Crystal & Symmetry & Method & Computed band gap [eV] \\
\hline
Sn3S4SeTe & P3m1 & PBEsol & 0.00 \\